Simulation summary

With r2SCAN+rVV10, we obtain for a surface O atom (bonded to Si, and to Ga of the adsorbate; 0.3 Å below the adsorbate-free surface's top heavy atom) beside the adsorbed product of the step O-GaEt2* → O-Ga(CH2CH2)* + C2H6 (earlier: GaEt3 binds at O-H and loses Et as C2H6) on α-cristobalite SiO2(101) with 4.9 single silanols per nm² (coverage 0.61 per nm²) (remark: the product may have lower forms) a bond length O-Si of 1.59 Å and a bond length O-Ga (to the adsorbate) of 1.79 Å.